Simulation summary

Q: What does HSE06 give for C_O-H complex near the a-Al2O3/a-In3GaZn2O8 interface (2.3 Å into the a-In3GaZn2O8 from interface 1) (remark: one site in one model; includes a wider rearrangement of the stack; an unsure charge correction; the passivant doesn't stay bonded at the defect; its depth differs with its charge; not checked against measurements)?
A: The binding energy (positive if bound) relative to a free H atom (Fermi level at the VBM of amorphous In3GaZn2O8) is 5.12 eV, the binding energy (positive if bound) relative to a free H atom (Fermi level at mid-gap of amorphous In3GaZn2O8) is 3.99 eV and the binding energy (positive if bound) relative to a free H atom (Fermi level at the CBM of amorphous In3GaZn2O8) is 2.86 eV.

Q: What does HISS give for Si-site Pt complexed with H in the vicinity of the Si(001)–Si4O5N2 interface (in the silicon, 3.4 Å away from interface 1) (remark: one site in one model; not checked against measurements)?
A: The binding energy (positive if bound) relative to a free H atom (Fermi level at the CBM of Si) is 2.60 eV.

Task: estimate the HISS result for Sn_In-H complex near the a-HfO2/a-In2O3 interface (3.0 Å into the a-In2O3 from interface 1) (remark: one site in one model; includes a wider rearrangement of the stack; its depth differs with its charge; not checked against measurements).
Answer: binding energy (positive if bound) relative to a free H atom (charge +3 before and after) 3.63 eV

Q: What does HISS give for a V_As–H complex near the Al2O3/cation-terminated In0.5Ga0.5As(001) interface (interface 1 (cation-terminated upper (001) face of In0.5Ga0.5As under Al2O3), 2.0 Å into In0.5Ga0.5As) (remark: one site in one model; includes a wider rearrangement of the stack; the passivant doesn't stay bonded at the defect; its depth differs with its charge; not checked against measurements)?
A: The binding energy (positive if bound) relative to a free H atom (charge +1 before and after) is 1.72 eV and the binding energy (positive if bound) relative to a free H atom (Fermi level at the VBM of In0.5Ga0.5As) is 2.46 eV.

Task: estimate the HSE06 result for Al on Zn's site with added H near the interface of amorphous Al2O3 on ZnO(11-20) (2.3 Å into the ZnO from interface 1) (remark: one site in one model; not checked against measurements).
Answer: binding energy (positive if bound) relative to a free H atom (Fermi level at the VBM of ZnO) 4.34 eV, binding energy (positive if bound) relative to a free H atom (Fermi level at mid-gap of ZnO) 3.08 eV and binding energy (positive if bound) relative to a free H atom (Fermi level at the CBM of ZnO) 1.82 eV

Q: What does HSE06 give for C on O's site with added H near the interface of amorphous SiO2 on amorphous InGaZnO4 (2.5 Å into the amorphous InGaZnO4 from interface 2) (remark: one site in one model; includes a wider rearrangement of the stack; an unsure charge correction; the passivant doesn't stay bonded at the defect; not checked against measurements)?
A: The binding energy (positive if bound) relative to a free H atom (charge +6 before and after) is 2.92 eV, the binding energy (positive if bound) relative to a free H atom (Fermi level at the VBM of amorphous InGaZnO4) is 5.67 eV and the binding energy (positive if bound) relative to a free H atom (Fermi level at mid-gap of amorphous InGaZnO4) is 4.35 eV.

Q: What does HSE06 give for V_O–H complex near the a-La2O3/a-HfO2 interface (0.5 Å into the a-HfO2 from interface 1) (remark: one site in one model; not checked against measurements)?
A: The binding energy (positive if bound) relative to a free H atom (charge +1 before and after) is 3.60 eV, the binding energy (positive if bound) relative to a free H atom (charge 0 before and after) is 2.88 eV, the binding energy (positive if bound) relative to a free H atom (charge -1 before and after) is 3.03 eV and the binding energy (positive if bound) relative to a free H atom (Fermi level at the CBM of amorphous La2O3) is 2.71 eV.

Q: What does r2SCAN give for Si-site N complexed with H in the vicinity of the Si(001)–Si3N4 interface (in the silicon, 4.3 Å away from interface 1) (remark: one site in one model; the passivant doesn't stay bonded at the defect; not checked against measurements)?
A: The binding energy (positive if bound) relative to a free H atom (charge 0 before and after) is 3.03 eV, the binding energy (positive if bound) relative to a free H atom (Fermi level at the VBM of Si) is 2.22 eV, the binding energy (positive if bound) relative to a free H atom (Fermi level at mid-gap of Si) is 2.60 eV and the binding energy (positive if bound) relative to a free H atom (Fermi level at the CBM of Si) is 2.89 eV.